At the r2SCAN-D4//ωB97X-D3(BJ) level, the gas-phase ion-pair formation e⁻ + InCl3(PMe3) → InCl3⁻ + PMe3⁺ + e⁻ (remark: not checked against measurements) shows a 0 K thermochemical limit for the reaction of 6.53 eV.
At the CCSD(T)//ωB97X-D3(BJ) level, ion-pair production in the gas phase (e + CF2BrI → CFBrI⁺ + F⁻ + e) (remark: not checked against measurements) shows a 0 K thermochemical limit for the reaction of 9.23 eV.
At the ωB97M-V//ωB97X-D3(BJ) level, the gas-phase dissociative electron attachment e⁻ + benzotriazole → C6H4N3 (SMILES c1ccc2c(c1)[N]N=N2) + H⁻ (remark: not checked against measurements) shows a 0 K thermochemical limit for the reaction of 3.70 eV.
According to ωB97M-V//ωB97X-D3(BJ), the reaction TaCl2I(g) + e⁻ → TaCl2⁺(g) + I(g) + 2e⁻ (remark: not checked against measurements; includes a large, rough spin-orbit shift; a ground state's spin is unsure) has a 0 K thermochemical limit for the reaction of 11.00 eV.
According to CCSD(T)//ωB97X-D3(BJ), the gas-phase dissociative ionization e⁻ + SiH(NEt2) → Si(NEt2) + H⁺ + 2 e⁻ (remark: not checked against measurements) has a 0 K thermochemical limit for the reaction of 16.83 eV.
According to B2GP-PLYP-D3(BJ)//ωB97X-D3(BJ), the Mo(C4H6)(CO)⁺ + CO + 2e⁻ channel in electron ionization of gas-phase Mo(C4H6)(CO)2 (ligand: butadiene) (remark: not checked against measurements; a ground state's spin is unsure) has a 0 K thermochemical limit for the reaction of 8.80 eV.
At the PBE0-D3(BJ)//ωB97X-D3(BJ) level, the gas-phase dissociative electron attachment e⁻ + n-C3F7OCH3 → CH3OCF2CFCF3 + F⁻ (parent molecule: heptafluoropropyl methyl ether) (remark: not checked against measurements) shows a 0 K thermochemical limit for the reaction of 1.58 eV.
According to B2GP-PLYP-D3(BJ)//ωB97X-D3(BJ), formation of a rearranged Mo(SiH3)F4⁺ ion via e⁻ + Mo(SiH3)F5 → Mo(SiH3)F4⁺ + F + 2e⁻ in the gas phase (remark: not checked against measurements) has a 0 K thermochemical limit for the reaction of 10.96 eV.
At the ωB97M-V//ωB97X-D3(BJ) level, the gas-phase dissociative ionization e⁻ + MoSCl2 → MoCl2 + S⁺ + 2 e⁻ (remark: not checked against measurements) shows a 0 K thermochemical limit for the reaction of 14.79 eV.
According to PBE0-D3(BJ)//ωB97X-D3(BJ), the gas-phase ion-pair formation e⁻ + CrO2(OH)2 → CrO2(OH)⁺ + OH⁻ + e⁻ (remark: not checked against measurements) has a 0 K thermochemical limit for the reaction of 12.07 eV.
At the PBE0-D3(BJ)//ωB97X-D3(BJ) level, the gas-phase dissociative electron attachment e⁻ + SiCl3(NHtBu) → SiCl3 + NHtBu⁻ (remark: not checked against measurements) shows a 0 K thermochemical limit for the reaction of 3.67 eV.
According to PBE0-D3(BJ)//ωB97X-D3(BJ), the gas-phase dissociative electron attachment e⁻ + CrF2 → CrF + F⁻ (remark: not checked against measurements) has a 0 K thermochemical limit for the reaction of 1.75 eV.
According to ωB97M-V//ωB97X-D3(BJ), ion-pair production in the gas phase (e + SiF2BrI → SiF2I⁺ + Br⁻ + e) (remark: not checked against measurements) has a 0 K thermochemical limit for the reaction of 8.82 eV.
At the B2GP-PLYP-D3(BJ)//ωB97X-D3(BJ) level, the gas-phase dissociative electron attachment e⁻ + TiCl3(NEt2) → TiCl3⁻ + NEt2 (remark: not checked against measurements) shows a 0 K thermochemical limit for the reaction of 1.44 eV.
At the r2SCAN-D4//ωB97X-D3(BJ) level, the gas-phase dissociative electron attachment e⁻ + Mo(NMe2)2 → Mo(NMe2) + NMe2⁻ (remark: not checked against measurements) shows a 0 K thermochemical limit for the reaction of 2.62 eV.
At the B2GP-PLYP-D3(BJ)//ωB97X-D3(BJ) level, the gas-phase dissociative ionization e⁻ + ZrCl(OEt) → Zr(OEt)⁺ + Cl + 2 e⁻ (remark: not checked against measurements; a ground state's spin is unsure) shows a 0 K thermochemical limit for the reaction of 11.01 eV.
At the B2GP-PLYP-D3(BJ)//ωB97X-D3(BJ) level, dissociative attachment of a free electron to an isolated PI molecule to form P⁻ and I (remark: not checked against measurements) shows a 0 K thermochemical limit for the reaction of 1.46 eV.
According to PBE0-D3(BJ)//ωB97X-D3(BJ), the gas-phase dissociative ionization e⁻ + Pt(PF3)3 → Pt(PF3)2 + PF3⁺ + 2 e⁻ (remark: not checked against measurements) has a 0 K thermochemical limit for the reaction of 12.63 eV.
At the B2GP-PLYP-D3(BJ)//ωB97X-D3(BJ) level, the gas-phase dissociative electron attachment e⁻ + GaMe2F → GaMe2⁻ + F (remark: not checked against measurements) shows a 0 K thermochemical limit for the reaction of 4.90 eV.
At the r2SCAN-D4//ωB97X-D3(BJ) level, the gas-phase dissociative ionization e⁻ + As(vinyl) → As⁺ + C2H3 + 2 e⁻ (remark: not checked against measurements; an atom's spin-orbit lowering may be too small) shows a 0 K thermochemical limit for the reaction of 12.83 eV.
According to CCSD(T)//ωB97X-D3(BJ), the gas-phase dissociative ionization e⁻ + Ru(C2H4)(CO) → Ru(C2H4)⁺ + CO + 2 e⁻ (remark: not checked against measurements; a large triples correction; a ground state's spin is unsure) has a 0 K thermochemical limit for the reaction of 8.92 eV.
At the ωB97M-V//ωB97X-D3(BJ) level, the gas-phase ion-pair formation e⁻ + HfCpF2 → HfCpF⁺ + F⁻ + e⁻ (remark: not checked against measurements) shows a 0 K thermochemical limit for the reaction of 9.88 eV.
At the ωB97M-V//ωB97X-D3(BJ) level, the gas-phase dissociative ionization e⁻ + SiH2(tBu) → SiH(tBu)⁺ + H + 2 e⁻ (remark: not checked against measurements) shows a 0 K thermochemical limit for the reaction of 10.55 eV.
At the B2GP-PLYP-D3(BJ)//ωB97X-D3(BJ) level, F atom elimination from MgFCl upon gas-phase electron capture to leave the MgCl⁻ anion (remark: not checked against measurements) shows a 0 K thermochemical limit for the reaction of 4.43 eV.
According to B2GP-PLYP-D3(BJ)//ωB97X-D3(BJ), dissociative electron attachment to gas-phase IrF3Cl yielding Cl⁻ and IrF3 (remark: not checked against measurements) has a 0 K thermochemical limit for the reaction of -0.62 eV.
According to PBE0-D3(BJ)//ωB97X-D3(BJ), the gas-phase dissociative electron attachment e⁻ + SiMe2(OSiMe3)2 → (CH3)3SiOSi(CH3)OSi(CH3)3 + CH3⁻ (parent molecule: octamethyltrisiloxane) (remark: not checked against measurements) has a 0 K thermochemical limit for the reaction of 3.99 eV.
At the PBE0-D3(BJ)//ωB97X-D3(BJ) level, the reaction IrOBr(g) + e⁻ → IrO⁺(g) + Br(g) + 2e⁻ (remark: not checked against measurements) shows a 0 K thermochemical limit for the reaction of 12.70 eV.
According to PBE0-D3(BJ)//ωB97X-D3(BJ), the gas-phase dissociative ionization e⁻ + GaMe(OtBu) → Ga(OtBu)⁺ + CH3 + 2 e⁻ (remark: not checked against measurements) has a 0 K thermochemical limit for the reaction of 9.51 eV.
At the ωB97M-V//ωB97X-D3(BJ) level, the gas-phase dissociative electron attachment e⁻ + c-C4H7F → C4H7⁻ (SMILES [CH]1CCC1) + F (parent molecule: fluorocyclobutane) (remark: not checked against measurements) shows a 0 K thermochemical limit for the reaction of 5.11 eV.
At the r2SCAN-D4//ωB97X-D3(BJ) level, the gas-phase dissociative ionization e⁻ + SeEtCl → SeEt + Cl⁺ + 2 e⁻ (remark: not checked against measurements) shows a 0 K thermochemical limit for the reaction of 15.73 eV.
At the r2SCAN-D4//ωB97X-D3(BJ) level, the gas-phase dissociative ionization e⁻ + SiH2(NCMe) → SiH(NCMe)⁺ + H + 2 e⁻ (NCMe: acetonitrile) (remark: not checked against measurements) shows a 0 K thermochemical limit for the reaction of 9.47 eV.
According to ωB97M-V//ωB97X-D3(BJ), O atom elimination from HSO2 upon gas-phase electron capture to leave the S(O)H⁻ anion (remark: not checked against measurements) has a 0 K thermochemical limit for the reaction of 2.51 eV.